Calculated properties

With PBEsol, we obtain for MnFeAs4 [P2/m] a density of states within about 0.4 eV of the Fermi level of 0.474 states/eV per atom, a spin polarisation near the Fermi level of -46.46 % and a largest spin moment on one atom of 1.103 μB.
With LDA, we obtain for Al2B5N6P [R3m] (biaxial ε_∥ = -1.5%, (0001) plane) a density of states within about 0.4 eV of the Fermi level of 0.044 states/eV per atom.
Calculations on PdNi2Cd3 [P4/mmm] with r²SCAN yield a density of states within about 0.4 eV of the Fermi level of 0.412 states/eV per atom and a highest zone-centre vibration of the computed cell of 203.3 cm⁻¹.
Calculations on Co5NiAl2 [I4/mmm] with r2SCAN+rVV10 yield a density of states within about 0.4 eV of the Fermi level of 0.635 states/eV per atom, a spin polarisation near the Fermi level of -57.53 % and a largest spin moment on one atom of 1.615 μB.